DFT results

Crystal	Symmetry	Method	Result
CaPb2RuO6	R-3	DFT-r2SCAN	states at Fermi level with spin-orbit coupling 0.20 per eV per atom
Sr2ZnTiS5	Cmc21	DFT-r2SCAN	density 3.76 g/cm³